Q: What does DD-PBE0 give for a substitutional fluorine impurity (F_O) in low-density (5.53 g cm⁻³) amorphous InGaZnO₄ (at an O site originally bonded to Ga at 1.87 Å, In at 2.11 Å, In at 2.24 Å, In at 2.42 Å, Fermi level at the conduction band minimum, against ½F2 and ½O2) (remark: a learned potential made the glass; not checked against measurements; one site in one model; includes a lasting rearrangement of the glass)?
A: The formation energy (charge +1) is -0.40 eV and the formation energy (charge -1) is 0.59 eV.

Task: estimate the transition-state theory on optB88-vdW//r²SCAN+rVV10 result for the reaction O-H* + RuO4 → O-RuO3(OH)* at a full inhibitor layer of butyltrihydroxysilane (bound by Si(nBu)(OH)3 + H* → SiC4H11O2* + H2O; 2.8 per nm²) on OH-terminated amorphous SiO₂ (4.1 OH nm⁻²) (1.45 nm² cell, gas at 10 Pa) (remark: not checked against measurements; one patch of a glass that a learned potential made; the product can fall back, so it assumes a further step that takes 1 s; the slab has a lower form; with estimated vibrations).
Answer: log10 of the net rate per site in s⁻¹, ignoring competing reactions (150 °C) -22.4, log10 of the net rate per site in s⁻¹, ignoring competing reactions (250 °C) -20.4 and log10 of the net rate per site in s⁻¹, ignoring competing reactions (350 °C) -19.1

Task: estimate the PBEsol on HSE06 geometries result for a substitutional Li impurity at the In site in bixbyite diindium trioxide (charge -1, spin 1/2, on the In site with 6 O at a mean 2.19 Å, about C1 symmetry, nucleus: In with 6 O at 2.09 to 2.28 Å, 2.28 Å from the atom with the most spin) (remark: this charge is never the stable one; the isotropic part lacks core polarization).
Answer: isotropic ¹¹⁵In hyperfine coupling a -67.2 MHz and axial ¹¹⁵In hyperfine coupling b (A∥ = a + 2b) -1.76 MHz

Task: estimate the r²SCAN molecular dynamics result for the recoil ejection of Mg from the surface of uncovered MgO(100) substrate (kick along the outward normal to the Mg atom, which has 5 Mg-O bonds to the surface and lies 0.04 Å below the highest atom, 1.41 nm² cell at 0 K, one trajectory after a recoil of 12.64 eV).
Answer: kinetic energy of the Mg along the normal (at 5.45 fs) 11.71 eV, kinetic energy of the Mg along the normal (at 11.26 fs) 9.57 eV, kinetic energy of the Mg along the normal (at 16.7 fs) 7.25 eV, kinetic energy of the Mg along the normal (at 24.54 fs) 4.43 eV, kinetic energy of the Mg along the normal (at 34.73 fs) 2.63 eV and kinetic energy of the Mg along the normal (at 45.5 fs) 1.66 eV

Task: estimate the r2SCAN result for polar o-Hf₀.₅Zr₀.₅O₂ with 6.25% of the cations replaced by Al and 1.56% of the O sites left vacant as compensation ((001) film at 0% biaxial strain, one quasi-random Hf15Zr15Al2O63 cell) (remark: not checked against measurements).
Answer: mean static permittivity (at fixed strain) 25.8, static permittivity normal to the film (at fixed strain) 30.1, mean optical permittivity 4.76, static permittivity along the long axis a (at fixed strain) 20.5, static permittivity along b (at fixed strain) 26.9 and static permittivity along the polar axis c (at fixed strain) 30.1

Q: What does r²SCAN+rVV10//rev-vdW-DF2 give for the CHNH adsorbate on Mo(110) (remark: the same calculation in rev-vdW-DF2 missed its lab check)?
A: The formation energy (against CH4(g), NH3(g) and H2(g)) is -0.15 eV.

Q: What does scalar-relativistic LDA give for a neutral Sc atom interacting with a neutral Ta atom in vacuum (lowest electronic state found, head-on collision, by centre-of-mass energy) (remark: not checked against measurements)?
A: The distance of closest approach (at 300 eV) is 0.834 Å, the distance of closest approach (at 1000 eV) is 0.612 Å and the distance of closest approach (at 3000 eV) is 0.4374 Å.

Task: estimate the HSE06 result for H interstitial near the amorphous Al₂O₃/amorphous InGa₃Zn₂O₈ interface (1.4 Å into the amorphous InGa3Zn2O8 from interface 2, bonded to 1 O at charge +1, bonded to 2 Ga at charge -1) (remark: one site in one model; one charge is only metastable; the glass itself may hold the carrier; this method missed its lab check).
Answer: transition level above valence band of amorphous InGa3Zn2O8 (+1/-1) 3.67 eV, transition level below conduction band of amorphous InGa3Zn2O8 (+1/-1) -0.81 eV, transition level above valence band of amorphous Al2O3 (+1/-1) 3.29 eV and transition level below conduction band of amorphous Al2O3 (+1/-1) 2.15 eV

Task: estimate the r2SCAN result for oxygen vacancy near the a-Al₂O₃/a-In₃GaZn₂O₈ interface (2.2 Å into the amorphous Al2O3 from interface 1) (remark: one site in one model; shallow levels aren't counted; a nearby site is lower; a lower state of another sort isn't counted; a lower structure may be missing).
Answer: stable charge across the gap of amorphous In3GaZn2O8 2 e

Q: What does DD-PBE0 on HSE06 geometries give for a N vacancy in beta-trisilicon tetranitride (P6₃/m) (charge +2, spin 1/2, on the N site with 3 Si at a mean 1.73 Å, about Cs symmetry, nucleus: N with 3 Si at 1.68 to 1.76 Å, 1.68 Å from the atom with the most spin, mean of 2 alike) (remark: this charge is never the stable one)?
A: The isotropic ¹⁴N hyperfine coupling a is 12.8 MHz, the axial ¹⁴N hyperfine coupling b (A∥ = a + 2b) is 2.21 MHz, the quadrupole coupling eQVzz/h of ¹⁴N is -1.96 MHz and the net spin on the atom (in its Voronoi cell) is 0.044 electrons.

Task: estimate the RPBE result for a 4-atom Pt cluster on bare cubic TaN(100), distorted (lowest form found, unreacted with the surface) (remark: the same calculation in r2SCAN+rVV10 missed its lab check; rests on an intact structure that is metastable against reacting with the surface; a soft, vacancy-free slab, unlike the real crystal).
Answer: binding energy per atom against isolated adatoms (positive if bound) 0.44 eV, energy to detach one atom as an isolated adatom 0.62 eV, energy per atom relative to the bulk metal 0.18 eV, binding energy per atom against free atoms (positive if bound) 4.65 eV and energy to split into adsorbed clusters of 2 and 2 atoms 1.16 eV

Task: estimate the rev-vdW-DF2 result for the reaction Co(EtCp)2* → Co(cyclo[C(CHCH3)CHCHCHCH])(EtCp)* + H* on Si-terminated CoSi2(111) (remark: the barrier may be too low, as DFT didn't follow the whole path).
Answer: C-H distance in the transition state (breaking bond) 1.86 Å, magnitude of the transition state's imaginary frequency (rigid slab) 260 cm-1, net Bader charge on the adsorbate in the transition state -0.28 e and zero-point correction to the forward barrier -0.23 eV